{"formula": "gaseous ZrF(OH)3", "case": "name: fluorotrihydroxozirconium", "xc": "PBE0-D3(BJ)//ωB97X-D3(BJ)", "remark": "not checked against measurements", "first vertical ionization energy [eV]": 11.01, "ionization energy (adiabatic) [eV]": 10.55}
{"formula": "Mg-doped tetragonal (P42/nmc) ZrO2 with Mg on 3.12% of cation sites and compensating vacancies on 1.56% of O sites", "case": "clamped to the polar phase's (111) plane at -2% biaxial strain, in its own lowest orientation, one quasi-random Zr31MgO63 cell", "xc": "PBEsol", "remark": "the same calculation in r2SCAN+rVV10 missed its lab check", "tr(ε^S)/3 (static, relative)": 51.2, "static ε^S33 in the film frame, fourfold axis at ~55° to the film normal": 72.0, "lowest principal static dielectric constant at constant strain": 20.4, "middle principal static relative permittivity at fixed strain": 40.9, "highest principal static k value at fixed strain": 92.3}
{"formula": "reaction Ir(CH2CHCHCH2)(Cp)* + O* → Ir(CH2CHCHCH2)* + cyclo[CH(O)CHCHCHCH]* on Ir(111)", "xc": "harmonic transition-state theory on r2SCAN+rVV10//rev-vdW-DF2", "remark": "the same calculation in rev-vdW-DF2 missed its lab check on barriers; the path may rise further; only an estimate, as no saddle converged", "log10 of the forward rate constant in s⁻¹ at 200 °C, per site at unit coverages": 2.8, "log10 of the forward rate constant in s⁻¹ at 300 °C, per site at unit coverages": 4.5, "log10 of the forward rate constant in s⁻¹ at 400 °C, per site at unit coverages": 5.8, "base-10 logarithm of the per-site reverse rate constant in s⁻¹ at 300 °C and unit coverages": -18.7}
{"formula": "alpha-Al2O3", "sg": "R-3c", "case": "F on O's site next to a vacancy of Al, in its lowest form at each charge", "xc": "DD-r2SCAN", "remark": "not checked against measurements", "Ω_rel for q = -2 with EF at the valence-band maximum [Å³]": 4.3, "ΔV_rel (q = -2, EF = EC) [Å³]": -11.8, "sensitivity of the defect formation energy to biaxial tensile strain in the (001) plane, charge state -2, electron chemical potential at the VBM [meV/%]": -208, "strain sensitivity of the defect formation energy under [100] uniaxial tensile stress, signed minimum over orientations (q = -2, Fermi level at VBM) [meV/%]": -81, "upper limit over orientations of the formation energy vs. tensile strain slope, uniaxial stress along [100], charge -2, Fermi energy at the valence band edge [meV/%]": -62}
{"formula": "reaction TiHCpCl2* + H* → TiCpCl2* + H2* on Al-terminated Al3Ti(110)", "xc": "RPBE//rev-vdW-DF2", "remark": "this method puts whole depositions too far uphill", "reaction energy with each species adsorbed separately [eV]": 0.07}
{"formula": "reaction Ru(C6H6)(chd)* → Ru(cyclo[CH2CHCHCHCHCH])(C6H6)* + H* on Ru(0001) precovered with 3.8 NH per nm²", "case": "1.59 nm² cell, chd: 1,3-cyclohexadiene", "xc": "RPBE//rev-vdW-DF2", "remark": "the reactant is unbound in this method, so this means little", "intrinsic activation energy of the surface step, from the adsorbed reactant [eV]": 0.72}
{"formula": "4-atom Ta cluster on CH3-terminated Si(111), with one CH3 per top-layer Si atom", "case": "lowest heaped or upright form", "xc": "r2SCAN+rVV10", "shortest Ta-Ta bond length in the cluster [Å]": 2.52, "shortest distance to a surface H atom [Å]": 2.47, "net Bader charge of the cluster [e]": 0.25, "total Hirshfeld spin moment of the cluster [μB]": 0.0, "adhesion energy of the cluster to the support, without cluster relaxation energy (positive = attractive) [eV]": 0.83}
{"formula": "solid Ti(O2CtBu)3(OtBu)", "case": "molecular crystal, space group P21, 2 formula units per primitive cell", "xc": "r2SCAN-D4//rev-vdW-DF2", "remark": "the same calculation in rev-vdW-DF2 missed its lab check on differences between like compounds", "electronic sublimation energy (no vibrational corrections) [kJ mol⁻¹]": 119.4, "Δ_subH at 298 K (approximated by static Δ_subE − 2RT) [kJ mol⁻¹]": 114.5, "D4 dispersion correction to the static sublimation energy [kJ mol⁻¹]": 80.0}
{"formula": "amorphous SiO2 surface carrying 4.1 × 10¹⁴ OH/cm²", "case": "band of the Si-O stretch of OH bonded to Si (mixed with the motion of the slab's own bonds; symmetric Si-O stretch of OH bonded to Si; 4 modes per cell) at the reacting site before the step O-H* + HfCl4 → O-HfCl3* + HCl, 1.5 nm² cell", "xc": "PBEsol", "remark": "one small patch, and a learned potential made the glass", "mean bond distance of the stretching bonds [Å]": 1.628}
{"formula": "cubic BAs", "sg": "No. 216", "case": "N_As defect, charge -1, 1 unpaired electron, N relaxed off the site, no free-carrier scattering", "xc": "HSE06 (partly with r2SCAN force constants) + T-matrix and Boltzmann transport", "remark": "the same calculation in r2SCAN missed its lab check on dopants that give free carriers; leaves out scattering by the defect's spin or reorientation; from a small supercell, whose images affect the defect strongly", "defect concentration for a 10% reduction in lattice thermal conductivity at 300 K [per cm³]": 4.6e+17, "defect concentration for a 50% reduction in lattice thermal conductivity at 300 K [per cm³]": 4.7e+18}
{"formula": "excess hydrogen atom in a-Ni50Zr50", "case": "in one cell, at the highest saddle of the easiest endless path, with nearby atoms Ni 1.65, Zr 2.06, Zr 2.08, Zr 2.14 Å away, without zero-point energy", "xc": "PBEsol on rescaled r2SCAN geometries", "remark": "the same calculation in r2SCAN missed its lab check on diffusion barriers; for H in metallic glasses such barriers are mostly above the measured ones; a learned potential made the glass", "activation energy for permeation per atom relative to H2 gas [eV]": -0.32}
{"formula": "wurtzite AlN", "case": "Nb_Al defect", "xc": "HSE06", "r_min(Nb–N), charge state q = +2 [Å]": 1.92, "Δr(Nb) from the lattice site, q = +2 [Å]": 0.05, "r_min(Nb–N), charge state q = +1 [Å]": 1.95, "Δr(Nb) from the lattice site, q = +1 [Å]": 0.16, "r_min(Nb–N), charge state q = 0 [Å]": 2.05, "Δr(Nb) from the lattice site, q = 0 [Å]": 0.27}
{"formula": "Hf(NMe2)4 adsorbed on hydroxylated β-Ga2O3(010), with 5.8 terminal OH and 5.8 bridging OH per nm²", "case": "coverage 0.73 per nm², intact", "xc": "ωB97M-V//r2SCAN+rVV10", "remark": "not checked against measurements; at best metastable, as a reacted form is lower in r2SCAN+rVV10", "adsorption energy E_ads (negative = exothermic) [eV]": -1.87}
{"formula": "amorphous InGaZnO4 of low density (5.53 g/cm³)", "case": "O atom (bonded to 3 In and 1 Zn; 2.95 Å from the defect) at interstitial H (charge +1; as a hydroxyl; nearest metals Zn at 2.5 Å, Ga at 2.7 Å, In at 2.8 Å, Zn at 2.9 Å and Zn at 3.0 Å)", "xc": "LAK on r2SCAN geometries", "remark": "such values missed their lab check; a learned potential made the glass", "¹⁷O QCC (C_Q) [MHz]": -2.57}
{"formula": "dissociation of rearranged WOCl4(C2H4)⁺ into WOCl3(C2H4)⁺ and Cl in the gas phase", "xc": "ωB97M-V//ωB97X-D3(BJ)", "remark": "not checked against measurements", "reaction energy for dissociation at 0 K [eV]": 1.19}
{"formula": "H-covered Si(001)-2×1, with its top layer of Ge", "case": "reaction H* + H* → H2(g) (recombinative desorption; both atoms leave one Ge atom) with both atoms from the first of two neighbouring top atoms that aren't dimerised (GeH-H and GeH-H), 2.36 nm² cell", "xc": "HSE06-D3(BJ)//r2SCAN+rVV10", "remark": "not checked against measurements; includes a rearrangement after desorption", "energy of desorption of the gaseous product [eV]": -0.14}
{"formula": "4H-SiC", "case": "Mn_Si defect, 4H polytype, charge +1, spin 1, on the hexagonal site of Si, about C3v symmetry, nucleus: C with 4 Si at 1.88 to 1.89 Å, 3.62 Å from the atom with the most spin, mean of 3 alike", "xc": "HSE06", "remark": "may be spin-contaminated", "A(¹³C) principal value (smallest in magnitude) [MHz]": 0.08, "¹³C hyperfine principal value A2 (intermediate in magnitude) [MHz]": -0.26, "A(¹³C) principal value (largest in magnitude) [MHz]": 1.71, "core spin-polarisation contribution to the ¹³C Fermi contact term [MHz]": 0.09}
{"formula": "a-InGaZnO (In:Ga:Zn = 1:1:4)", "case": "O atom (neighbours Zn at 1.87 Å (which has 4 O), Zn at 1.89 Å (4 O), Zn at 1.89 Å (5 O); 1.98 Å from the defect) at an O vacancy (charge +2; the missing O was bonded to 1 Ga and 3 Zn; nearest metals Zn at 1.8 Å, Zn at 2.3 Å, Zn at 2.3 Å, Ga at 2.3 Å and Ga at 3.2 Å)", "xc": "HSE06 ΔSCF on r2SCAN geometries", "remark": "not checked against measurements; a learned potential made the glass; includes a lasting rearrangement of the glass; without the cell's charged background, about 0.2 eV higher per unit of positive charge", "oxygen 1s core-level binding energy minus its mean value in the film without defects [eV]": -0.74}
{"formula": "amorphous gallium zinc oxide with an atomic Ga:Zn ratio of 1:1", "case": "Ga atom (bonded to 4 O; 3.06 Å from the defect) at interstitial H (charge -1; as a hydroxyl; nearest metals Ga at 2.4 Å, Zn at 2.4 Å, Ga at 2.7 Å, Ga at 2.8 Å and Ga at 2.8 Å)", "xc": "LAK on r2SCAN geometries", "remark": "such values missed their lab check; a learned potential made the glass; metals trap two of the electrons, and in HSE06 such forms are almost never as stable as charge +1; includes a lasting rearrangement of the glass", "C_Q (e²qQ/h) of ⁷¹Ga [MHz]": 15.8}
{"formula": "the reaction WF* → W* + F* on W(110)", "xc": "r2SCAN+rVV10//rev-vdW-DF2", "remark": "this method puts whole depositions too far uphill", "reaction energy with each species adsorbed separately [eV]": 0.65}
{"formula": "CH3O on Al-terminated γ-TiAl(110)", "xc": "rev-vdW-DF2", "nearest surface Al distance from adsorbate O [Å]": 1.89, "C-H bond length of the adsorbed species [Å]": 1.10, "C-O bond length of the adsorbed species [Å]": 1.45}
{"formula": "amorphous indium zinc oxide with an atomic In:Zn ratio of 2:1", "case": "In atom (neighbours O at 2.10, 2.14, 2.18, 2.30 and 2.50 Å; H at 1.83 Å; nearest metal In at 3.17 Å; 1.83 Å from the defect) at an O vacancy holding two H (charge +2; as one H on metal and a hydroxyl; the missing O was bonded to 4 In; nearest metals In at 2.1 Å, In at 2.2 Å, In at 2.7 Å, In at 3.1 Å and In at 3.5 Å)", "xc": "LAK on r2SCAN geometries", "remark": "such values missed their lab check, which had only other elements; a learned potential made the glass", "¹¹⁵In NMR quadrupolar coupling parameter C_Q [MHz]": 356, "asymmetry parameter η of the electric field gradient tensor": 0.23}
{"formula": "unsupported (011) thin film of polar orthorhombic HfO2 (space group Pmn21) with a thickness of 5 metal-atom layers", "case": "indexed on a 3.4 × 5.1 × 3.8 Å cell, in-plane lattice relaxed, with areas as cut, bare, faces named by its polarization as cut", "xc": "r2SCAN+rVV10", "remark": "not checked against measurements; the film left that phase as it relaxed, and what it became depends on the search", "surface excess energy per unit area relative to the parent crystal, averaged over both sides [J/m²]": 1.071, "energy above the bulk monoclinic (P21/c) polymorph [meV per cation]": 400.3, "ΔE_vac (P+ surface minus P− surface) [eV]": 0.00}
{"formula": "breakdown of Al(CH3)Br already adsorbed on molybdenum (111) into AlBr* and CH3*", "xc": "rev-vdW-DF2", "remark": "this method puts whole depositions too far uphill", "reaction energy with each species adsorbed separately [eV]": -0.06}